Relaxed structures from a DFT study of interstitial Zr at the 90° Shockley partial in Si (Fd-3m)

They can include metastable forms and reference structures, such as a clean host or a free molecule. Learned potentials proposed many of the starting structures, and made any amorphous part.

The defect in the dipole's cell (Si576Zr), relaxed in r2SCAN:
577
Lattice="18.8433 -18.9121 -0.0004 21.0148 18.9121 -0.0003 0 0 15.3992" pbc="T T T"
Si 16.475 -12.987 0.044
Si 23.093 -12.992 0.045
Si 18.686 -12.204 0.039
Si 25.264 -12.156 0.038
Si 11.956 -9.83 0.032
Si 14.188 -9.032 -0.001
Si 9.705 -5.793 0.047
Si 32.992 6.694 0.043
Si 26.258 9.048 0.001
Si 28.499 9.847 0.032
Si 15.16 12.194 0.033
Si 21.754 12.21 0.037
Si 17.34 13.01 0.038
Si 23.971 12.994 0.047
Si 21.026 -16.153 0.1
Si 16.601 -15.346 0.081
Si 7.476 -6.664 0.051
Si 9.694 -3.376 0.068
Si 5.07 -2.753 0.108
Si 31.71 -2.726 0.118
Si 35.414 2.763 0.074
Si 8.653 2.897 0.129
Si 30.995 3.436 0.091
Si 4.355 3.567 0.101
Si 30.789 5.806 0.053
Si 17.243 15.362 0.087
Si 23.874 15.354 0.09
Si 19.424 16.164 0.094
Si 37.977 -0.387 0.179
Si 2.494 0.401 0.19
Si 35.73 0.409 0.217
Si 4.748 -0.396 0.259
Si 31.293 -0.373 0.35
Si 9.093 0.618 0.532
Si 11.36 0.63 1.426
Si 28.829 -0.746 1.611
Zr 29.673 1.638 1.608
Si 15.734 -0.395 1.692
Si 24.597 0.378 1.712
Si 26.365 -3.632 1.827
Si 13.143 -3.475 1.825
Si 19.877 -3.546 1.833
Si 28.591 -3.021 1.825
Si 15.441 -2.741 1.821
Si 22.107 -2.749 1.825
Si 22.353 -0.397 1.767
Si 17.992 0.397 1.756
Si 18.275 2.747 1.816
Si 24.908 2.718 1.825
Si 11.778 2.912 1.784
Si 27.177 3.461 1.81
Si 13.991 3.601 1.802
Si 20.511 3.55 1.828
Si 14.055 5.94 1.843
Si 21.943 -9.854 1.92
Si 15.309 -9.826 1.93
Si 28.523 -9.792 1.867
Si 17.536 -9.05 1.919
Si 24.137 -9.054 1.912
Si 30.735 -6.774 1.864
Si 17.555 -6.69 1.878
Si 24.139 -6.716 1.874
Si 26.343 -5.959 1.858
Si 13.083 -5.856 1.879
Si 19.784 -5.904 1.871
Si 32.898 -5.923 1.946
Si 27.345 5.841 1.869
Si 20.627 5.909 1.866
Si 29.607 6.61 1.943
Si 16.257 6.716 1.864
Si 22.862 6.697 1.875
Si 9.691 6.804 1.861
Si 16.277 9.062 1.904
Si 22.898 9.061 1.916
Si 11.905 9.821 1.866
Si 25.131 9.842 1.928
Si 18.476 9.86 1.914
Si 17.722 -16.144 2.023
Si 19.914 -15.352 2.018
Si 13.128 -12.982 1.98
Si 19.796 -12.998 1.971
Si 15.353 -12.192 1.968
Si 21.991 -12.205 1.965
Si 10.819 -9.031 1.956
Si 10.826 -6.626 1.96
Si 6.32 -5.893 1.981
Si 32.821 -3.575 1.996
Si 6.247 -3.52 2.02
Si 8.466 -2.652 2.029
Si 34.98 -2.749 2.015
Si 5.45 2.766 2.037
Si 34.364 3.576 2.037
Si 7.576 3.662 2.041
Si 7.515 5.994 1.969
Si 29.614 9.019 1.955
Si 18.439 12.215 1.956
Si 25.108 12.213 1.966
Si 20.639 13.004 1.967
Si 20.536 15.359 2.012
Si 22.735 16.149 2.022
Si 1.426 -0.402 2.109
Si 34.637 -0.402 2.149
Si 39.036 0.409 2.104
Si 32.201 2.74 2.085
Si 5.814 0.419 2.209
Si 32.352 0.345 2.328
Si 8.092 -0.314 2.391
Si 12.371 -0.305 3.42
Si 27.835 0.258 3.566
Si 14.661 0.408 3.592
Si 25.38 -2.766 3.746
Si 12.021 -2.647 3.741
Si 19.054 -0.402 3.694
Si 25.593 -0.416 3.651
Si 21.301 0.403 3.704
Si 14.994 2.752 3.719
Si 17.214 3.546 3.744
Si 10.778 3.762 3.734
Si 25.226 -9.83 3.842
Si 14.17 -9.053 3.85
Si 20.855 -9.053 3.841
Si 27.423 -9.055 3.798
Si 14.193 -6.671 3.81
Si 20.872 -6.697 3.802
Si 27.417 -6.738 3.785
Si 29.639 -6.067 3.789
Si 16.445 -5.905 3.798
Si 23.083 -5.9 3.795
Si 29.645 -3.766 3.778
Si 16.537 -3.542 3.754
Si 23.165 -3.547 3.758
Si 18.795 -2.755 3.755
Si 28.278 2.628 3.763
Si 21.582 2.754 3.756
Si 23.842 3.539 3.758
Si 17.321 5.904 3.784
Si 23.969 5.902 3.793
Si 10.785 6.067 3.774
Si 13.002 6.748 3.772
Si 19.537 6.703 3.795
Si 26.228 6.663 3.8
Si 26.259 9.047 3.846
Si 13.002 9.069 3.792
Si 19.569 9.062 3.834
Si 21.786 9.85 3.845
Si 15.191 9.865 3.827
Si 16.478 -12.984 3.901
Si 23.091 -12.996 3.896
Si 18.689 -12.2 3.892
Si 25.262 -12.162 3.889
Si 11.931 -9.856 3.88
Si 18.644 -9.842 3.85
Si 7.477 -6.664 3.899
Si 9.706 -5.792 3.896
Si 9.695 -3.376 3.918
Si 30.768 3.36 3.891
Si 30.717 5.782 3.882
Si 32.957 6.655 3.898
Si 28.499 9.848 3.878
Si 15.153 12.206 3.867
Si 21.754 12.21 3.886
Si 17.337 13.012 3.884
Si 23.971 12.994 3.896
Si 17.235 15.363 3.934
Si 23.874 15.354 3.94
Si 19.418 16.161 3.942
Si 21.024 -16.156 3.952
Si 16.62 -15.341 3.957
Si 5.07 -2.753 3.957
Si 31.755 -2.844 3.952
Si 37.952 -0.395 4.027
Si 2.494 0.399 4.041
Si 35.44 2.765 3.983
Si 8.655 2.898 3.977
Si 4.354 3.564 3.952
Si 4.749 -0.397 4.11
Si 35.691 0.4 4.072
Si 31.285 -0.556 4.32
Si 9.096 0.619 4.381
Si 29.035 -0.619 5.323
Si 11.361 0.631 5.275
Si 15.73 -0.395 5.545
Si 22.354 -0.393 5.637
Si 17.987 0.399 5.612
Si 24.598 0.402 5.603
Si 11.778 2.913 5.633
Si 28.524 -9.798 5.72
Si 30.739 -6.791 5.721
Si 17.551 -6.695 5.728
Si 24.157 -6.699 5.723
Si 13.082 -5.856 5.73
Si 19.782 -5.905 5.723
Si 26.362 -5.931 5.704
Si 26.415 -3.594 5.672
Si 13.142 -3.475 5.675
Si 19.878 -3.547 5.686
Si 28.629 -2.904 5.665
Si 15.438 -2.741 5.672
Si 22.11 -2.744 5.682
Si 18.271 2.749 5.669
Si 24.951 2.743 5.673
Si 27.254 3.506 5.714
Si 13.99 3.602 5.651
Si 20.505 3.552 5.683
Si 14.055 5.942 5.692
Si 20.627 5.911 5.716
Si 27.341 5.88 5.732
Si 16.256 6.72 5.711
Si 22.864 6.697 5.724
Si 9.692 6.799 5.712
Si 16.275 9.068 5.748
Si 11.907 9.808 5.72
Si 13.101 -13.019 5.828
Si 19.801 -12.994 5.823
Si 15.329 -12.211 5.816
Si 21.996 -12.2 5.815
Si 15.297 -9.841 5.779
Si 21.951 -9.846 5.771
Si 17.527 -9.057 5.769
Si 10.818 -9.029 5.807
Si 24.145 -9.041 5.762
Si 10.826 -6.625 5.809
Si 32.907 -5.955 5.806
Si 6.32 -5.894 5.83
Si 7.515 5.991 5.819
Si 29.607 6.62 5.805
Si 29.615 9.026 5.804
Si 22.898 9.06 5.765
Si 25.132 9.839 5.776
Si 18.475 9.861 5.762
Si 18.436 12.216 5.804
Si 25.108 12.211 5.814
Si 20.637 13.003 5.816
Si 17.735 -16.143 5.885
Si 19.925 -15.349 5.875
Si 32.84 -3.618 5.869
Si 6.248 -3.521 5.868
Si 34.983 -2.755 5.871
Si 8.467 -2.653 5.878
Si 39.026 0.405 5.947
Si 31.979 2.639 5.863
Si 5.453 2.765 5.886
Si 34.199 3.524 5.859
Si 7.578 3.66 5.89
Si 20.533 15.359 5.861
Si 22.733 16.147 5.871
Si 1.42 -0.405 5.956
Si 34.618 -0.409 6.022
Si 5.819 0.418 6.056
Si 8.095 -0.314 6.24
Si 32.326 0.303 6.204
Si 12.367 -0.304 7.271
Si 28.035 0.305 7.316
Si 14.657 0.409 7.443
Si 19.054 -0.398 7.549
Si 25.735 -0.402 7.468
Si 27.426 -9.05 7.646
Si 27.424 -6.73 7.631
Si 29.642 -6.053 7.633
Si 16.446 -5.903 7.648
Si 23.093 -5.89 7.643
Si 29.645 -3.75 7.604
Si 16.539 -3.54 7.603
Si 23.188 -3.535 7.605
Si 18.796 -2.751 7.606
Si 25.409 -2.745 7.587
Si 12.019 -2.647 7.591
Si 21.302 0.41 7.563
Si 28.409 2.645 7.598
Si 14.989 2.753 7.57
Si 21.596 2.76 7.602
Si 23.862 3.548 7.609
Si 17.207 3.551 7.594
Si 10.778 3.759 7.585
Si 17.318 5.91 7.634
Si 23.968 5.91 7.648
Si 10.785 6.064 7.625
Si 13.002 6.744 7.624
Si 19.537 6.704 7.645
Si 13.004 9.063 7.646
Si 16.468 -12.99 7.745
Si 23.096 -12.993 7.745
Si 18.682 -12.203 7.739
Si 25.266 -12.158 7.738
Si 11.933 -9.852 7.731
Si 18.642 -9.843 7.698
Si 25.231 -9.825 7.69
Si 14.171 -9.05 7.699
Si 20.856 -9.05 7.69
Si 7.476 -6.663 7.75
Si 14.194 -6.669 7.659
Si 20.879 -6.693 7.65
Si 9.705 -5.792 7.746
Si 30.728 5.79 7.743
Si 26.224 6.676 7.667
Si 32.958 6.661 7.748
Si 19.568 9.062 7.683
Si 26.256 9.055 7.701
Si 21.786 9.849 7.695
Si 28.498 9.85 7.73
Si 15.196 9.852 7.682
Si 15.162 12.188 7.727
Si 21.753 12.209 7.735
Si 17.34 13.008 7.737
Si 23.971 12.992 7.745
Si 21.039 -16.154 7.801
Si 16.573 -15.349 7.786
Si 9.693 -3.376 7.767
Si 31.77 -2.875 7.821
Si 5.071 -2.756 7.806
Si 35.373 2.758 7.797
Si 8.655 2.896 7.828
Si 30.745 3.375 7.756
Si 4.365 3.567 7.802
Si 17.239 15.36 7.79
Si 23.874 15.352 7.787
Si 19.419 16.162 7.793
Si 37.951 -0.392 7.876
Si 2.503 0.399 7.881
Si 35.688 0.4 7.928
Si 4.755 -0.398 7.955
Si 31.329 -0.598 8.222
Si 9.094 0.618 8.232
Si 11.358 0.63 9.126
Si 29.069 -0.617 9.165
Si 15.727 -0.394 9.395
Si 24.671 0.398 9.42
Si 26.427 -3.586 9.515
Si 13.14 -3.475 9.524
Si 19.888 -3.542 9.531
Si 28.643 -2.899 9.501
Si 15.437 -2.741 9.521
Si 22.123 -2.737 9.525
Si 22.403 -0.389 9.468
Si 17.983 0.4 9.462
Si 24.969 2.743 9.523
Si 18.271 2.75 9.513
Si 11.777 2.912 9.485
Si 27.276 3.475 9.525
Si 13.988 3.602 9.504
Si 20.506 3.554 9.525
Si 14.054 5.941 9.545
Si 15.3 -9.838 9.628
Si 21.953 -9.844 9.618
Si 28.525 -9.796 9.568
Si 17.53 -9.054 9.617
Si 24.148 -9.037 9.61
Si 30.739 -6.782 9.568
Si 17.556 -6.692 9.576
Si 24.163 -6.694 9.571
Si 13.081 -5.855 9.579
Si 19.788 -5.901 9.57
Si 26.368 -5.924 9.551
Si 20.627 5.913 9.567
Si 27.346 5.857 9.582
Si 16.256 6.72 9.565
Si 22.863 6.699 9.579
Si 9.693 6.8 9.562
Si 16.275 9.067 9.607
Si 22.898 9.062 9.617
Si 11.907 9.814 9.569
Si 25.131 9.845 9.63
Si 18.476 9.859 9.614
Si 17.729 -16.141 9.708
Si 19.921 -15.347 9.709
Si 13.106 -13.016 9.676
Si 19.802 -12.992 9.668
Si 15.332 -12.208 9.664
Si 21.997 -12.197 9.662
Si 10.818 -9.028 9.657
Si 10.826 -6.624 9.659
Si 32.914 -5.966 9.664
Si 6.32 -5.895 9.682
Si 32.853 -3.635 9.735
Si 6.247 -3.521 9.719
Si 34.988 -2.753 9.727
Si 8.466 -2.653 9.728
Si 31.977 2.661 9.724
Si 5.455 2.765 9.737
Si 34.202 3.526 9.711
Si 7.579 3.661 9.741
Si 7.516 5.992 9.669
Si 29.605 6.624 9.657
Si 29.614 9.028 9.656
Si 18.439 12.212 9.656
Si 25.107 12.215 9.666
Si 20.639 13.002 9.665
Si 20.537 15.357 9.71
Si 22.736 16.147 9.719
Si 1.436 -0.403 9.794
Si 39.053 0.412 9.779
Si 34.634 -0.404 9.886
Si 5.815 0.417 9.906
Si 8.092 -0.315 10.091
Si 32.347 0.323 10.082
Si 12.366 -0.305 11.121
Si 28.064 0.295 11.179
Si 25.756 -0.402 11.321
Si 14.656 0.408 11.293
Si 18.798 -2.751 11.45
Si 25.414 -2.743 11.43
Si 12.019 -2.647 11.441
Si 19.066 -0.4 11.387
Si 21.321 0.404 11.394
Si 28.422 2.642 11.431
Si 14.992 2.752 11.419
Si 21.587 2.756 11.443
Si 17.211 3.548 11.442
Si 23.845 3.539 11.443
Si 10.778 3.761 11.437
Si 18.648 -9.838 11.546
Si 25.231 -9.824 11.539
Si 14.174 -9.047 11.548
Si 20.86 -9.046 11.538
Si 27.427 -9.046 11.495
Si 14.196 -6.667 11.507
Si 20.883 -6.689 11.498
Si 27.427 -6.727 11.478
Si 29.645 -6.042 11.481
Si 16.448 -5.902 11.495
Si 23.096 -5.887 11.49
Si 29.649 -3.737 11.45
Si 16.54 -3.539 11.45
Si 23.192 -3.531 11.451
Si 17.319 5.906 11.484
Si 23.971 5.904 11.498
Si 10.784 6.067 11.476
Si 13.001 6.748 11.475
Si 19.536 6.704 11.495
Si 26.23 6.671 11.51
Si 13.003 9.069 11.497
Si 19.569 9.062 11.535
Si 26.258 9.052 11.55
Si 15.194 9.86 11.54
Si 21.786 9.851 11.546
Si 21.027 -16.154 11.645
Si 16.604 -15.339 11.623
Si 16.48 -12.982 11.591
Si 23.094 -12.993 11.594
Si 18.691 -12.196 11.586
Si 25.264 -12.158 11.587
Si 11.937 -9.848 11.58
Si 7.477 -6.665 11.602
Si 9.705 -5.792 11.597
Si 9.693 -3.376 11.618
Si 35.421 2.77 11.627
Si 30.755 3.389 11.621
Si 4.357 3.567 11.648
Si 30.734 5.797 11.592
Si 32.966 6.667 11.596
Si 28.501 9.846 11.585
Si 15.159 12.198 11.594
Si 21.753 12.211 11.586
Si 17.343 13.005 11.587
Si 23.97 12.994 11.597
Si 17.244 15.354 11.639
Si 23.874 15.354 11.639
Si 19.424 16.161 11.642
Si 31.776 -2.859 11.672
Si 5.07 -2.754 11.656
Si 37.998 -0.389 11.706
Si 2.495 0.4 11.734
Si 35.766 0.419 11.745
Si 8.655 2.897 11.679
Si 4.749 -0.397 11.807
Si 31.361 -0.578 12.094
Si 9.093 0.618 12.083
Si 11.358 0.63 12.977
Si 29.074 -0.612 13.059
Si 15.732 -0.395 13.24
Si 28.629 -2.894 13.344
Si 22.396 -0.393 13.313
Si 17.99 0.398 13.303
Si 24.661 0.381 13.267
Si 11.778 2.912 13.335
Si 27.214 3.491 13.295
Si 28.524 -9.791 13.418
Si 30.738 -6.771 13.418
Si 17.557 -6.688 13.425
Si 24.159 -6.697 13.42
Si 13.084 -5.854 13.428
Si 19.787 -5.901 13.417
Si 26.365 -5.926 13.398
Si 26.415 -3.591 13.363
Si 13.143 -3.474 13.373
Si 19.885 -3.542 13.378
Si 15.44 -2.74 13.369
Si 22.117 -2.743 13.37
Si 18.273 2.748 13.363
Si 24.935 2.733 13.36
Si 13.99 3.601 13.353
Si 20.508 3.552 13.374
Si 14.054 5.94 13.394
Si 20.627 5.911 13.415
Si 27.354 5.867 13.433
Si 16.257 6.716 13.415
Si 22.862 6.697 13.424
Si 9.692 6.804 13.412
Si 11.906 9.822 13.419
Si 13.127 -12.998 13.521
Si 19.801 -12.993 13.518
Si 15.347 -12.196 13.511
Si 21.996 -12.199 13.512
Si 15.308 -9.828 13.476
Si 21.951 -9.846 13.468
Si 10.823 -9.026 13.508
Si 17.536 -9.05 13.465
Si 24.146 -9.039 13.458
Si 10.828 -6.623 13.509
Si 6.32 -5.894 13.531
Si 32.905 -5.93 13.527
Si 32.071 2.685 13.542
Si 34.257 3.55 13.53
Si 7.515 5.994 13.519
Si 29.624 6.612 13.518
Si 29.621 9.021 13.512
Si 16.278 9.062 13.456
Si 22.898 9.061 13.466
Si 25.132 9.84 13.479
Si 18.477 9.859 13.465
Si 18.44 12.213 13.508
Si 25.108 12.212 13.516
Si 20.639 13.004 13.517
Si 17.729 -16.141 13.56
Si 19.92 -15.348 13.562
Si 32.83 -3.586 13.613
Si 6.247 -3.52 13.569
Si 34.99 -2.753 13.569
Si 8.466 -2.653 13.579
Si 39.042 0.411 13.643
Si 5.45 2.766 13.585
Si 7.576 3.662 13.591
Si 20.538 15.36 13.562
Si 22.737 16.149 13.571
Si 1.429 -0.401 13.654
Si 34.729 -0.396 13.677
Si 5.813 0.418 13.757
Si 8.09 -0.314 13.941
Si 32.512 0.372 13.858
Si 12.37 -0.305 14.97
Si 27.907 0.209 15.016
Si 14.661 0.407 15.141
Si 25.655 -0.486 15.193
Si 19.061 -0.399 15.234
Si 21.311 0.407 15.237
Si 28.167 2.564 15.19
Si 27.426 -9.042 15.345
Si 20.865 -6.707 15.348
Si 27.422 -6.72 15.329
Si 29.642 -6.033 15.331
Si 16.454 -5.896 15.345
Si 23.074 -5.916 15.341
Si 29.641 -3.723 15.288
Si 23.151 -3.57 15.302
Si 16.544 -3.535 15.3
Si 25.361 -2.805 15.284
Si 18.801 -2.75 15.299
Si 12.021 -2.648 15.291
Si 14.994 2.751 15.269
Si 21.589 2.757 15.295
Si 17.213 3.546 15.293
Si 23.848 3.542 15.294
Si 10.777 3.761 15.285
Si 17.321 5.904 15.334
Si 23.967 5.904 15.344
Si 10.784 6.067 15.324
Si 13.001 6.748 15.323
Si 19.537 6.702 15.345
Si 13.003 9.069 15.344
Si 18.64 -9.846 15.396
Si 25.23 -9.823 15.389
Si 20.851 -9.06 15.388
Si 14.204 -6.657 15.358
Si 26.225 6.666 15.357
Si 19.57 9.061 15.385
Si 21.786 9.85 15.395
Si 15.195 9.856 15.385
